DFT results

Formula	Symmetry	Theory	Remark	Formation energy per atom [eV/atom]
WSiC₂	P6₃mc	DFT-LDA	doubtful: it includes the strain energy of another functional's geometry	0.33